| compound | space group | case | functional | remark | result |
|---|---|---|---|---|---|
| Hf-substituted wurtzite GaN (cation-site fraction 18.8%) with compensating cation vacancies (cation-site fraction 6.25%) | - | stress-free, one quasi-random Ga36Hf9N48 cell | r²SCAN+rVV10 | - | average volume per cation 23.74 Å3; c/a 1.580; mean wurtzite internal parameter u 0.3948 |
| a-InGaZnO (In:Ga:Zn = 1:1:4) with one O atom replaced by F | - | at an O site originally bonded to Zn at 1.91 Å, Zn at 1.95 Å, Zn at 1.96 Å, In at 2.18 Å, Fermi level at the conduction band minimum, against ½F2 and ½O2 | r²SCAN | a learned potential made the glass; not checked against measurements; one site in one model; includes a lasting rearrangement of the glass | energy of formation for charge state -1 1.28 eV |
| elementary step Co(CH3N(CH3)CH2CHN(CH3)CH3)(ads) → Co(ads) + CH3N(CH3)CH2CHN(CH3)CH3(ads) on the Co(0001) surface | - | - | RPBE//rev-vdW-DF2 | - | activation energy (Ea) relative to the adsorbed reactant state 0.93 eV |
| bare α-Al2O3 (0001) substrate | - | F atom (bonded to C, and to Al of the surface) of intact adsorbed CHF3, coverage 0.73 per nm² | PBEsol ΔSCF on r²SCAN+rVV10 geometries | its lab check passed, but had no case like this | binding energy Eb of the fluorine 1s level with respect to the vacuum level of the surface without adsorbates (calibrated to one measured line) 694.05 eV |
| hydroxylated (001) surface of monoclinic HfO2 with 7.6 bridging OH groups per nm² | - | C atom (in C2H3O2; bonded to 3 H and C) of reacted acetic acid (split into C2H3O2 (on Hf) and H (on O)), coverage 0.95 per nm² | HSE06 ΔSCF on r²SCAN+rVV10 geometries | its lab check passed, but had no case like this; other products may be lower | binding energy Eb of the carbon 1s level with respect to the vacuum level of the surface without adsorbates (calibrated to one measured line) 290.23 eV |
| W(110) (clean surface) | - | reaction [C5H14NSi]* + SiH2(NEt2)2 → NEt2* + [C5H14NSi]SiH2(NEt2)* (SiH2(NEt2)2 = bis(diethylamino)silane) at a full inhibitor layer of (dimethylamino)trimethylsilane (bound by SiMe3(NMe2) → SiC5H14N* + ½ H2; 2.0 per nm²), 1.48 nm² cell, gas at 10 Pa | transition-state theory on rev-vdW-DF2//r²SCAN+rVV10 | not checked against measurements; from a constrained structure, not a true saddle; with estimated vibrations | log10(k/s⁻¹) from the adsorbed state at 250 °C -26.6 |
| SiO2 in the amorphous state | - | one He atom, at one cell's bottleneck, in a ring of 9 Si and 9 O atoms, centred 2.24 Å from the nearest atom of the undisturbed glass, closest contact He to O 2.34 Å, at the transition state | r²SCAN+rVV10 | a learned potential made the glass | net charge on the He atom by Bader partitioning -0.02 e; largest single-atom displacement of the glass network 0.10 angstrom; host strain energy 0.03 eV |
| an isolated pair of neutral Na and I atoms | - | lowest electronic state found, relative to the separate atoms | scalar-relativistic LDA | not checked against measurements | interaction energy at a separation of 0.5 Å 1115.4 eV; interaction energy at a separation of 0.6 Å 649.8 eV; interaction energy at a separation of 0.7 Å 404.1 eV; interaction energy at a separation of 0.8 Å 251.2 eV; interaction energy at a separation of 0.9 Å 155.5 eV; interaction energy at a separation of 1 Å 97.84 eV |
| gaseous MoH(CH2CHCH2)CpI(CO) | - | - | ωB97X-D3(BJ) | - | μ 6.07 D |
| Cl on the S sublattice in 2D Janus MoSSe (2H, free-standing monolayer) | - | - | r²SCAN+rVV10 | - | thermodynamically stable charge state with the Fermi level at mid-gap 1 e |
| In2O3 in the amorphous state | - | O atom (neighbours In at 2.07 Å (which has 4 O), In at 2.11 Å (5 O), In at 2.16 Å (6 O); 2.58 Å from the defect) at an O vacancy (charge 0; the missing O was bonded to 3 In; nearest metals In at 1.7 Å, In at 2.1 Å, In at 2.3 Å, In at 3.3 Å and In at 4.0 Å) | r²SCAN with a full core hole | such values missed their lab check; a learned potential made the glass; the structure isn't a minimum in HSE06; it may ionize in a larger cell | O K-edge XAS onset shift vs. the same atom in the defect-free structure -0.15 eV; O K-edge XANES centroid shift (same atom, with defect minus without) -0.18 eV |
| dissociation of gaseous Pt(CO)2 into Pt(CO) and CO | - | - | PBE0-D3(BJ)//ωB97X-D3(BJ) | not checked against measurements | bond dissociation energy D_0 2.19 eV |
| the gas-phase ligand exchange Ru(CH3)Cp(CO)2 + SiH2Cl2 → RuCpCl(CO)2 + SiH2ClCH3 | - | - | ωB97M-V//ωB97X-D3(BJ) | not checked against measurements | molar reaction enthalpy ΔrH at T = 298 K -15.8 kJ/mol; reaction free energy ΔG at 100 °C and 1 bar -19.3 kJ/mol; reaction free energy ΔG at 200 °C and 1 bar -20.1 kJ/mol; reaction free energy ΔG at 300 °C and 1 bar -20.8 kJ/mol; reaction free energy ΔG at 400 °C and 1 bar -21.6 kJ/mol |
| unimolecular decomposition of ZrCl3I(g) to ZrCl2I(g) and Cl(g) | - | - | PBE0-D3(BJ)//ωB97X-D3(BJ) | not checked against measurements | bond dissociation energy D_0 4.85 eV |
| gaseous SnCl3Br⁻ | - | doublet, anion of: bromotrichlorotin | ωB97X-D3(BJ) | - | E_ZPE 0.092 eV; minimum harmonic frequency ω_min 42 1/cm; maximum harmonic vibrational wavenumber 330 1/cm |
| gaseous Ti(SH)3 | - | name: tris(sulfanyl)titanium | ωB97X-D3(BJ) | - | Hirshfeld atomic charge of Ti 0.38 e; sum of Hirshfeld atomic charges within each sulfanyl group -0.12 e; spin population (Hirshfeld) of the titanium atom 1.00; Hirshfeld spin population on each sulfanyl ligand -0.01 |
| transition state 1 in the aqueous-phase Sc–O scission of the Sc2O3 model cluster Sc(OH)F(H2O)-OSc(OH)2(H2O) by H3PO4 | - | 3 further explicit waters, etchant at 1 mol/L, a path on which the metal first binds the new group; at this point: Sc-O forms | B3LYP-D4/C-PCM | - | Sc–O distance to the leaving group 2.058 angstrom; imaginary frequency magnitude 92 1/cm; r(Sc–O, forming) 3.051 angstrom; forming bond–leaving group bond angle 76 ° |
| gaseous TaCl5(NHMe2) | - | name: pentachloro(dimethylamine)tantalum | ωB97M-V without VV10//ωB97X-D3(BJ) | - | dipole moment μ 4.87 D |
| the gas-phase dissociation MoCpCl → MoCl + Cp | - | - | B2GP-PLYP-D3(BJ)//ωB97X-D3(BJ) | not checked against measurements | bond dissociation energy D_0 4.13 eV |
| gas-phase reaction InMe2(dmp) + H2O → InMe(OH)(dmp) + CH4 | - | dmp: 3-dimethylaminopropyl | ωB97M-V//PBE0-D3(BJ) | not checked against measurements | ΔH(298 K) of reaction -72.2 kJ/mol; Gibbs energy change on reaction at 298 K and 1 bar -69 kJ/mol; Gibbs energy change on reaction at 500 K and 1 bar -66 kJ/mol; Gibbs energy change on reaction at 700 K and 1 bar -63 kJ/mol |
| gas-phase dissociative ionization e⁻ + MoO2Cl(OiPr) → MoO2(OiPr)⁺ + Cl + 2 e⁻ | - | - | B2GP-PLYP-D3(BJ)//ωB97X-D3(BJ) | not checked against measurements | Eth (thermochemical, 0 K) 12.55 eV |
| HF-covered Si(100), 3.4 molecules/nm² adsorbed on the clean p(2×2) buckled-dimer reconstruction | - | 1.18 nm² cell | r²SCAN+rVV10 | from a provisional projection | ⟨ICOHP⟩ of intact Si–Si back bonds, before modification, surface Si sites taking up 1 added F -5.43 eV; ICOHP_avg,after of retained Si–Si back bonds for surface Si coordinated by 1 added F -5.48 eV |
| the reaction TaNCl4* → TaCl4* + N* on N-terminated ε-TaN(10-11) | - | - | r²SCAN+rVV10//rev-vdW-DF2 | the same calculation in rev-vdW-DF2 missed its lab check; the barrier may be far too high, as the path may not begin at the reactant's lowest pose; only an estimate, as no saddle converged | activation energy (Ea) relative to the adsorbed reactant state 0.57 eV |
| wurtzite AlN | P63mc | H on N's site | r²SCAN | this charge state isn't settled; may be far off, from a poor partition | Bader charge on H for defect charge state q = -2 -0.99 e |
| I abstraction from SiI2N(C(CH3)(NCH3))(CH3)* by the Si-terminated NiSi2(111) surface to give SiIN(C(CH3)(NCH3))(CH3)* and I* | - | - | RPBE//rev-vdW-DF2 | no saddle was found on the path | E_max(proposed path) − E(adsorbed reactant) 0.00 eV |
| low-density amorphous InGaZnO4 (5.53 g/cm³) | - | H atom (neighbours Ga at 1.58 Å (which has 3 O); nearest O at 2.44 and 2.61 Å) at an O vacancy holding one H (charge 0; as H on metal; the missing O was bonded to 1 In, 2 Ga and 1 Zn; nearest metals Ga at 1.8 Å, In at 2.5 Å, Ga at 2.6 Å, Zn at 2.6 Å and Zn at 3.3 Å) | HSE06 on r²SCAN geometries | a learned potential made the glass; it may ionize in a larger cell; this form is never the stable one in HSE06 | s-orbital spin population in the atom's PAW sphere 0.003 electrons |
| gas-phase ion-pair formation e⁻ + SiCpF → SiF⁺ + Cp⁻ + e⁻ | - | - | CCSD(T)//ωB97X-D3(BJ) | not checked against measurements | Eth (thermochemical, 0 K) 8.81 eV |
| bond scission of adsorbed CH2CHC(O)CHCHCHC that gives CH2CHC(O)CHCCHC* and H* on nickel (111) | - | - | harmonic transition-state theory on r²SCAN+rVV10//rev-vdW-DF2 | the same calculation in rev-vdW-DF2 missed its lab check on barriers; close to its periodic image, so may depend on the cell's size | lg(k_fwd/s⁻¹) at 200 °C 5.8; lg(k_fwd/s⁻¹) at 300 °C 7.1; lg(k_fwd/s⁻¹) at 400 °C 8.0 |
| added Pt atom in a-Pd78Cu6Si16 | - | relaxed from the largest voids, mean over sites | PBEsol on r²SCAN geometries | the same calculation in r2SCAN missed its lab check; a learned potential made the glass; other atoms move most in some hops; single hops understate the barrier to diffusion | energy barrier of the most facile single hop 0.78 eV |
| gas-phase reaction ZrCl2(OiPr)2 → ZrCl(OiPr)2 + Cl | - | - | a collision-limit estimate on PBE0-D3(BJ) | not checked against measurements | maximum possible log10 k∞ at 200 °C, k∞ in s⁻¹ -37.4; maximum possible log10 k∞ at 300 °C, k∞ in s⁻¹ -27.9; maximum possible log10 k∞ at 400 °C, k∞ in s⁻¹ -21.2 |
| bare Pt(111) | - | one impact of a neutral 6.8 eV Xe atom, incident at 45° from the normal, on a line that passes 1.71 Å from Pt at the top and 0.47 Å from Pt at the top, slab at 0 K, depths below the host's highest atom, negative above it | r²SCAN molecular dynamics | one trajectory, not a mean | potential energy change at 379.7 fs 0.84 eV |
| amorphous Ga2O3 | - | Ga atom (bonded to 5 O; 3.62 Å from the defect) at interstitial H (charge -1; as H on metal; nearest metals Ga at 1.6 Å, Ga at 2.8 Å, Ga at 2.9 Å, Ga at 3.0 Å and Ga at 3.2 Å) | r²SCAN | such values missed their lab check; a learned potential made the glass; usually not the lowest form at this charge | quadrupole interaction constant C_Q of the ⁷¹Ga nucleus -9.8 MHz; electric field gradient asymmetry parameter 0.78 |